Simulation summary

With PBE0@PBE, we obtain for CdHgZnS3 in Imm2 a calculated energy gap of 2.42 eV.